Computed values

r²SCAN predicts that Ge2N3H (110) in Cmc21, No. 36 has a surface energy γ of 1.36 J m⁻².